Simulation summary

1. CdI2-type nickel ditelluride: r²SCAN+rVV10 ρ_calc 7.68 g cm⁻³, cohesive energy 3.55 eV per atom, electronic density of states at the Fermi level N(EF) 0.516 per eV per atom [observed: density = 7.73 g/cm³ (CdI2 type)]
2. F₆NOSb [R3]: r²SCAN+rVV10 ρ_calc 3.74 g cm⁻³, cohesive energy 3.66 eV per atom
3. GdCuO2 [Pnma]: DFT (r2SCAN) ρ_calc 7.27 g cm⁻³, formation energy with respect to competing phases 32 meV/atom, cohesive energy 5.89 eV per atom
4. mercury gallium sulfide HgGa₂S₂ [C2/m]: r²SCAN+rVV10 ρ_calc 5.86 g cm⁻³, cohesive energy 3.14 eV per atom